{"formula": "transition state of the gas-phase protolysis NiCp(NO) + HCOOH → Ni(HCOO)(NO) + CpH", "case": "along the singlet reaction coordinate", "xc": "ωB97X-D3(BJ)", "remark": "spin-contaminated", "interatomic distance R(H-C) of the incipient bond [Å]": 1.34, "MBO of the forming H–C bond": 0.54}
{"formula": "reactant complex of the gas-phase protolysis Sc(Me-amd)Cp2 + N2H4 → Sc(Me-amd)(NH2NH)Cp + CpH", "case": "singlet; Me-amd: N,N'-dimethylacetamidinate", "xc": "ωB97X-D3(BJ)", "r(H–C) for the bond made in the reaction [Å]": 2.57, "bond order (Mayer) of the H–C bond formed on going from reactants to products": 0.00}